| compound | symmetry | case | functional | remark | substitution energy [eV] |
|---|---|---|---|---|---|
| TaC | P63mc | Ga substituting for Ta (site 2 of 2), 1 in 16 | vdW-DF-cx | doubtful: it includes the strain energy of another functional's geometry | 2.15 |
| Al4 Ga3 P7 | R3m | Pb incorporated on the Ga sublattice (site 3 of 3), substituted fraction x = 1/9 | SevenNet-l3i5 (machine-learned potential) | - | 1.51 |